PBEsol (partly with r2SCAN force constants) + T-matrix and Boltzmann transport run on 3C-SiC in F-43m, vacancy on C's site, charge +2, no free-carrier scattering (remark: the same calculation in r2SCAN missed its lab check on dopants that give free carriers; the defect's scattering is probably a little low; may not be converged in the phonon mesh; from a small supercell, whose images affect the defect strongly; a lower structure may have been missed; this charge state may not be the stable one) finished: κ_lat(300 K) at a defect concentration of 1×10¹⁷ cm⁻³ = 481 W/m·K, kL (300 K, defect conc. 1e18 cm⁻³) = 465 W/m·K, lattice thermal conductivity (LTC) with 1 × 10^19 defects/cm^3 at T = 300 K = 378 W/m·K, lattice thermal conductivity at 300 K for a defect concentration of 1 × 10²⁰ cm⁻³ = 209 W/m·K, κL at 300 K with 1 × 10²¹ defects/cm³ = 86.3 W/m·K